First-principles data

Compound, System, Functional, Remark, ΔΔE_ads vs. clean surface (positive = weaker binding) [eV]
CH3CH2O on Ru(0001) with 1.3 DMBD nm⁻² preadsorbed, "1.59 nm² cell, dmbd: 2,3-dimethylbutadiene", optB88-vdW//rev-vdW-DF2, the same calculation in rev-vdW-DF2 missed its lab check on clean surfaces; the clean surface's cell may differ in width, 0.10